DFT results

[r²SCAN+rVV10] LiBaBr3 (space group I4/mcm): calculated density = 4.60 g/cm³, atomization energy per atom = 3.84 eV/atom
[DFT-HSE06] tetragonal MnGeO4 (space group I4_1md, No. 109): calculated lowest direct bandgap = 2.83 eV
[DFT-r2SCAN] TaNi3Al2 (space group Cmmm): calculated density = 8.94 g/cm³, atomization energy per atom = 5.28 eV/atom, density of states at the Fermi level = 0.52 per eV per atom
[r²SCAN+U] monoclinic Ba2VO(PO4)2·H2O (space group Cm, No. 8): average volume per atom = 12.9 A^3/atom
[DFT-r2SCAN] triclinic Fe3O10S2 (space group P-1, No. 2): E_form = -1.49 eV/atom
[DFT-r2SCAN] rhombohedral TaEuBa2O6 (space group R-3, No. 148): maximum magnetic moment on an individual atom = 5.92 Bohr magnetons, magnetisation μ0M = 0.00 T, min(E_non-FM) − EFM = -7 meV per magnetic atom
[r²SCAN+rVV10] Co5O8 (space group F-43m): maximum magnetic moment on an individual atom = 2.63 Bohr magnetons, magnetisation μ0M = 0.47 T, magnitude of the spin polarisation P at the Fermi energy = 100 %, min(E_non-FM) − EFM = 29 meV per magnetic atom
[DFT-PBE] CsCr2OF5 (space group I41md): average volume per atom = 15.3 A^3/atom
[DFT-r2SCAN] hexagonal Os3Ta3SiB2 (space group P-62m, No. 189): E_form = -0.49 eV/atom
[DFT-r2SCAN] cubic Ni8H (space group Fm-3m, No. 225): average volume per atom = 9.6 A^3/atom
[DFT-PBE] rhombohedral NaKBr2 (space group R-3m, No. 166): E_form = -1.66 eV/atom
[DFT-HSE06] orthorhombic PdNa2H3 (space group Fmm2, No. 42): average volume per atom = 14.9 A^3/atom